Computed values

r2SCAN predicts that a (110)-oriented surface of DyN2Ta (Pnma) has a vacuum work function of 3.2 eV.